[HSE06 (relaxed in HSE06)] O vacancy holding two H in amorphous In-Ga-Zn oxide (In:Ga:Zn = 4:1:1) (remark: a learned potential made the glass; not checked against measurements; in r2SCAN it would probably ionise first at some sites): standard deviation over sites of the lowest single-hop barrier (charge 0, H moves among the metals) = 0.30 eV
[DD-PBE0] O vacancy occupied by two H in amorphous Ga-Zn oxide with Ga:Zn = 5:1 (remark: a learned potential made the glass; not checked against measurements): standard deviation over sites of the lowest single-hop barrier (charge 0, H moves among the metals) = 0.28 eV, standard deviation over sites of the lowest single-hop barrier (charge 0, from two H on metals to one H on metal and a hydroxyl) = 0.29 eV, standard deviation over sites of the lowest single-hop barrier (charge 0, from two H on metals to H2) = 0.28 eV
[HISS] interstitial hydrogen in amorphous indium gallium zinc oxide (In:Ga:Zn = 5:1:6) (remark: a learned potential made the glass; not checked against measurements; in r2SCAN it would probably ionise first at some sites): standard deviation over sites of the lowest single-hop barrier (charge -1, H moves among the metals) = 0.44 eV
[DD-PBE0] H interstitial in amorphous In-Zn-O (In:Zn = 5:1) (remark: a learned potential made the glass; not checked against measurements; in r2SCAN it would probably ionise first at some sites; a larger cell would probably lower r2SCAN's barrier at some sites): standard deviation over sites of the lowest single-hop barrier (charge -1, H moves among the metals) = 0.38 eV
[HSE06 hybrid DFT] O vacancy occupied by two H in amorphous In-Ga oxide with In:Ga = 3:1 (remark: a learned potential made the glass; not checked against measurements; in r2SCAN it would probably ionise first at some sites; a larger cell would probably lower r2SCAN's barrier at most sites): standard deviation over sites of the lowest single-hop barrier (charge 0, from two H on metals to one H on metal and a hydroxyl) = 0.28 eV
[r2SCAN meta-GGA] O vacancy holding two H in amorphous In-Ga-Zn oxide (In:Ga:Zn = 1:3:2) (remark: a learned potential made the glass; not checked against measurements): standard deviation over sites of the lowest single-hop barrier (charge 0, H moves among the metals) = 0.31 eV, standard deviation over sites of the lowest single-hop barrier (charge 0, from two H on metals to H2) = 0.17 eV, standard deviation over sites of the lowest single-hop barrier (charge 0, from two H on metals to one H on metal and a hydroxyl) = 0.55 eV
[HSE06 hybrid DFT] H_i in a-In2O3 (remark: a learned potential made the glass; not checked against measurements; in r2SCAN it would probably ionise first at some sites; a larger cell would probably lower r2SCAN's barrier at some sites): standard deviation over sites of the lowest single-hop barrier (charge -1, H moves among the metals) = 0.46 eV
[HSE06 (relaxed in HSE06)] interstitial H in amorphous InGaZnO4 of low density (5.53 g/cm³) (remark: a learned potential made the glass; not checked against measurements; in r2SCAN it would probably ionise first at some sites): standard deviation over sites of the lowest single-hop barrier (charge -1, H moves among the metals) = 0.44 eV
[HSE06 (relaxed in HSE06)] O vacancy occupied by two H in amorphous In-Ga oxide with In:Ga = 1:1 (remark: a learned potential made the glass; not checked against measurements; a larger cell would probably lower r2SCAN's barrier at some sites): standard deviation over sites of the lowest single-hop barrier (charge 0, from two H on metals to H2) = 0.16 eV
[HSE06 (relaxed in HSE06)] O vacancy holding two H in amorphous In-Ga-Zn oxide (In:Ga:Zn = 3:1:1) (remark: a learned potential made the glass; not checked against measurements; a larger cell would probably lower r2SCAN's barrier at most sites): standard deviation over sites of the lowest single-hop barrier (charge 0, from two H on metals to H2) = 0.21 eV
[DD-PBE0] H interstitial in amorphous Ga-Zn-O (Ga:Zn = 1:2) (remark: a learned potential made the glass; not checked against measurements): standard deviation over sites of the lowest single-hop barrier (charge +1, the proton moves to another O) = 0.22 eV
[HISS] an O vacancy in amorphous In-Ga-Zn oxide (In:Ga:Zn = 2:1:1) (remark: a learned potential made the glass; not checked against measurements): standard deviation over sites of the lowest single-hop barrier (charge +2, the vacancy moves) = 0.29 eV
[HSE06 hybrid DFT] oxygen vacancy in amorphous In–Ga–O (In:Ga = 1:5) (remark: a learned potential made the glass; not checked against measurements): standard deviation over sites of the lowest single-hop barrier (charge +2, the vacancy moves) = 0.43 eV
[r2SCAN meta-GGA] H at an O vacancy site in amorphous Ga Zn oxide with Ga and Zn in the atomic ratio 1:5 (remark: a learned potential made the glass; not checked against measurements): standard deviation over sites of the lowest single-hop barrier (charge +1, from H on metal to a hydroxyl) = 0.24 eV, standard deviation over sites of the lowest single-hop barrier (charge +1, H moves among the metals) = 0.59 eV
[DD-PBE0] oxygen vacancy in amorphous Ga–Zn–O (Ga:Zn = 2:1) (remark: a learned potential made the glass; not checked against measurements): standard deviation over sites of the lowest single-hop barrier (charge +2, the vacancy moves) = 0.54 eV
[HISS] interstitial hydrogen in amorphous indium gallium zinc oxide (In:Ga:Zn = 2:2:1) (remark: a learned potential made the glass; not checked against measurements; only 11 of 32 sites gave a value; in r2SCAN it would probably ionise first at some sites; a larger cell would probably lower r2SCAN's barrier at most sites): standard deviation over sites of the lowest single-hop barrier (charge -1, from H on metal to a hydroxyl) = 0.24 eV
[HSE06 (relaxed in HSE06)] H at an O vacancy site in amorphous In Zn oxide with In and Zn in the atomic ratio 1:5 (remark: a learned potential made the glass; not checked against measurements; in r2SCAN it would probably ionise first at some sites): standard deviation over sites of the lowest single-hop barrier (charge +1, from H on metal to a hydroxyl) = 0.23 eV
[r2SCAN meta-GGA] O vacancy holding two H in amorphous In-Ga-Zn oxide (In:Ga:Zn = 2:1:2) (remark: a learned potential made the glass; not checked against measurements): standard deviation over sites of the lowest single-hop barrier (charge 0, H moves among the metals) = 0.22 eV
[r2SCAN meta-GGA] oxygen vacancy in amorphous In–Ga–O (In:Ga = 2:1) (remark: a learned potential made the glass; not checked against measurements): standard deviation over sites of the lowest single-hop barrier (charge +2, the vacancy moves) = 0.34 eV
[HSE06 (relaxed in HSE06)] interstitial H in amorphous In-Ga-Zn oxide (In:Ga:Zn = 2:1:3) (remark: a learned potential made the glass; not checked against measurements; only 10 of 28 sites gave a value; in r2SCAN it would probably ionise first at some sites; a larger cell would probably lower r2SCAN's barrier at most sites): standard deviation over sites of the lowest single-hop barrier (charge -1, from H on metal to a hydroxyl) = 0.32 eV
[HISS] oxygen vacancy in amorphous In–Zn–O (In:Zn = 2:1) (remark: a learned potential made the glass; not checked against measurements): standard deviation over sites of the lowest single-hop barrier (charge +2, the vacancy moves) = 0.36 eV
[HISS] an O vacancy in amorphous In-Ga-Zn oxide (In:Ga:Zn = 1:1:4) (remark: a learned potential made the glass; not checked against measurements): standard deviation over sites of the lowest single-hop barrier (charge +2, the vacancy moves) = 0.36 eV
[HISS] interstitial hydrogen in amorphous indium gallium zinc oxide (In:Ga:Zn = 4:2:3) (remark: a learned potential made the glass; not checked against measurements; only 10 of 24 sites gave a value; a larger cell would probably lower r2SCAN's barrier at most sites): standard deviation over sites of the lowest single-hop barrier (charge -1, from H on metal to a hydroxyl) = 0.53 eV
[HSE06 hybrid DFT] interstitial hydrogen in amorphous indium gallium zinc oxide (In:Ga:Zn = 3:1:2) (remark: a learned potential made the glass; not checked against measurements; in r2SCAN it would probably ionise first at some sites): standard deviation over sites of the lowest single-hop barrier (charge -1, H moves among the metals) = 0.40 eV